Task: estimate the PBEsol+D3(BJ) result for SnGeO3 [Cmcm, No. 63].
Answer: me* 0.49 m0

Task: estimate the MN15-L result for Se2S [P21, No. 4] (at 2 GPa) (remark: doubtful).
Answer: me* 0.50 m0

Task: estimate the r2SCAN+D3(BJ) result for CI2OS [P21/c] (remark: doubtful).
Answer: me* 0.78 m0

Task: estimate the vdW-DF2 result for chalcopyrite CdSiAs2.
Answer: me* 0.04 m0